DFT results

HSE03 run on MoReS4 (Cm) finished: calculated direct band gap = 0.970 eV